First-principles data

HSE06 gives LiCa2Nb3O10 (P21/c, monoclinic) a calculated band gap of 3.77 eV. HSE06 predicts that AgZn2GaS4 (Pmn21, orthorhombic) has a calculated band gap of 2.85 eV.